First-principles data

SnGeSe2 (P21/m), sheet, 1 layer / HSE06@PBE / calculated lowest direct bandgap: 1.615 eV
SnSeO4 (Pnma), In substituting for Sn, 1 in 4 / BLYP (remark: doubtful: it includes the strain energy of another functional's geometry) / substitutional energy: 0.9 eV